LuPtAs [P6_3/mmc, #194], r2SCAN-optimized geometry by hybrid DFT (HSE06) → ballistic conductance per unit area across the (0001) plane 0.332 ×10¹⁵ S/m², ballistic conductance per unit area across the (10-10) plane 0.180 ×10¹⁵ S/m², ballistic conductance per unit area across the (11-20) plane 0.175 ×10¹⁵ S/m², ballistic conductance per unit area across the (10-11) plane 0.205 ×10¹⁵ S/m²
IrSn2 [Fm-3m, #225], r2SCAN-optimized geometry by DFT (r2SCAN) → ballistic conductance per unit area across the (001) plane 0.626 ×10¹⁵ S/m², ballistic conductance per unit area across the (110) plane 0.617 ×10¹⁵ S/m², ballistic conductance per unit area across the (111) plane 0.637 ×10¹⁵ S/m²
CaIrSn2 [Cmcm], r2SCAN structure, axes a < c < b by hybrid DFT (HSE06) → ballistic conductance per unit area across the (111) plane 0.415 ×10¹⁵ S/m²
Nb4V2Si5 [Ibam, #72], crystal structure from r2SCAN, cell edges c, a, b in order of increasing length by DFT-PBEsol → ballistic conductance per unit area across the (001) plane 0.415 ×10¹⁵ S/m², ballistic conductance per unit area across the (100) plane 0.375 ×10¹⁵ S/m², ballistic conductance per unit area across the (010) plane 0.288 ×10¹⁵ S/m², ballistic conductance per unit area across the (110) plane 0.366 ×10¹⁵ S/m², ballistic conductance per unit area across the (101) plane 0.421 ×10¹⁵ S/m², ballistic conductance per unit area across the (011) plane 0.413 ×10¹⁵ S/m²
HfNiP [Pnma, #62], after r2SCAN structural relaxation, unit cell with b < a < c by DFT-PBEsol → ballistic conductance per unit area across the (111) plane 0.339 ×10¹⁵ S/m²
titanium(III) nitride by TASK (remark: not checked against measurements) → ballistic conductance per unit area across the (001) plane 1.13 ×10¹⁵ S/m², ballistic conductance per unit area across the (110) plane 1.26 ×10¹⁵ S/m², ballistic conductance per unit area across the (111) plane 1.32 ×10¹⁵ S/m², mean ballistic G/A, averaged over all planes 1.25 ×10¹⁵ S/m²
CaBe2Ge2-type SrPd2Sb2, r2SCAN-optimized geometry by DFT (r2SCAN) → ballistic conductance per unit area across the (001) plane 0.229 ×10¹⁵ S/m², ballistic conductance per unit area across the (100) plane 0.462 ×10¹⁵ S/m², ballistic conductance per unit area across the (110) plane 0.473 ×10¹⁵ S/m², ballistic conductance per unit area across the (101) plane 0.439 ×10¹⁵ S/m², ballistic conductance per unit area across the (111) plane 0.457 ×10¹⁵ S/m²
HfVSi [P4/nmm], r2SCAN structure by hybrid DFT (HSE06) → ballistic conductance per unit area across the (001) plane 0.299 ×10¹⁵ S/m², ballistic conductance per unit area across the (100) plane 0.543 ×10¹⁵ S/m², ballistic conductance per unit area across the (110) plane 0.473 ×10¹⁵ S/m², ballistic conductance per unit area across the (101) plane 0.498 ×10¹⁵ S/m², ballistic conductance per unit area across the (111) plane 0.466 ×10¹⁵ S/m²
B2 TiOs [Pm-3m], r2SCAN structure by DFT (r2SCAN) → ballistic conductance per unit area across the (001) plane 0.339 ×10¹⁵ S/m², ballistic conductance per unit area across the (110) plane 0.342 ×10¹⁵ S/m², ballistic conductance per unit area across the (111) plane 0.344 ×10¹⁵ S/m²
La7Ni16 [I-42m, #121], r2SCAN-optimized geometry by hybrid DFT (HSE06) → ballistic conductance per unit area across the (001) plane 0.206 ×10¹⁵ S/m², ballistic conductance per unit area across the (100) plane 0.223 ×10¹⁵ S/m², ballistic conductance per unit area across the (110) plane 0.226 ×10¹⁵ S/m², ballistic conductance per unit area across the (101) plane 0.230 ×10¹⁵ S/m², ballistic conductance per unit area across the (111) plane 0.230 ×10¹⁵ S/m²
Li4Ba3Bi4 [Immm, #71], r2SCAN-relaxed structure, a < b < c by DFT-PBEsol (remark: without dispersion, so weakly bound layers or chains may lie too far apart) → ballistic conductance per unit area across the (111) plane 0.109 ×10¹⁵ S/m²
ScNiSi3 [Cmmm], r2SCAN structure, axes c < a < b by DFT (r2SCAN) → ballistic conductance per unit area across the (001) plane 0.462 ×10¹⁵ S/m², ballistic conductance per unit area across the (100) plane 0.488 ×10¹⁵ S/m², ballistic conductance per unit area across the (010) plane 0.227 ×10¹⁵ S/m², ballistic conductance per unit area across the (110) plane 0.481 ×10¹⁵ S/m², ballistic conductance per unit area across the (101) plane 0.444 ×10¹⁵ S/m², ballistic conductance per unit area across the (011) plane 0.456 ×10¹⁵ S/m²